DFT results

MoCoGa (I4mm, tetragonal), neutral vacant cobalt site, 27 atoms/cell | PBEsol | mean outward NN displacement Δr around the defect -0.031 angstrom | largest displacement of a host atom 0.115 angstrom